| Crystal | Symmetry | Functional | Result |
|---|---|---|---|
| SrCaMn2Ge2 | P4mm | r²SCAN | net spin moment 0.00 μ_B/atom |
| Ca2ReTcO6 | P21/c | r²SCAN | maximum atomic magnetic moment μ$_{max}$ 1.46 μ_B; volume magnetization μ$_{0M}$ 0.00 T |
| GaRhI6 | Fdd2 | HSE | calculated E$_{gap}$ 2.09 eV |
| hexagonal HfAc$_3$As$_5$ | No. 193 | r²SCAN | ρ$_{calc}$ 8.67 g/cm3; E$_{hull}$ (compound itself excluded from the hull) 34 meV per atom; atomisation energy per atom 4.91 eV/atom; N(E$_F$) 0.22 per eV per atom |